First-principles data

At the r²SCAN level, Ag impurity at the Sigma 3 (111) symmetric tilt boundary about [1$\bar{1}$0] in bcc Mo (Γ = 1/0.69 atoms/nm²) (remark: not checked against measurements) shows an energy change on moving the solute from a substitutional site in bulk Mo to the free-surface site where cleavage leaves it of -2.11 eV.